At the HISS level, CuRh3Al4 [Im-3m] (remark: doubtful: the cell and its end members may not have kept one structure) shows an energy of mixing from RhAl and CuAl in the Pm-3m structure of 16.28 meV/atom.